DFT results

Task: estimate the PBE result for Ba2Si3 (space group Imm2, orthorhombic).
Answer: N(E) within ~0.2 eV of EF 0.574 states/eV per atom

Task: estimate the PET-OMat-S (machine-learned potential) result for ordered CoSe0.5S0.5 (space group P-6m2, hexagonal).
Answer: shear modulus (VRH average) 34.04 GPa, E_VRH 92.56 GPa, elastic stiffness constant C11 171.9 GPa, elastic stiffness constant C12 76.44 GPa, elastic stiffness constant C13 79.74 GPa and elastic stiffness constant C33 173.8 GPa

Q: What does PET-OMAD-S+D3(BJ) (machine-learned potential) give for GaInSeTe (space group R3m, rhombohedral) (remark: without LO-TO splitting)?
A: The top zone-centre optical mode is 249 cm-1.

Q: What does r2SCAN give for NbHfSr2O6 (space group P4/mmm, tetragonal) (remark: doubtful: it includes the strain energy of another functional's geometry)?
A: The formation enthalpy is -3.35 eV/atom.